Simulation summary

A neutral vacant arsenic site (5-fold site) in Hf2GeAs3 (space group P-4m2) (24 atoms/cell) was studied in HSE, where its density of states within about 0.4 eV of the Fermi level equals 0.194 states/eV per atom.
Within HSE, the (111) facet of cesium hexabromouranate(IV) (space group Fm-3m) (6.4 Å thin film) (remark: doubtful: it includes the strain energy of another functional's geometry) is found to have a surface energy of 0.0 J/m².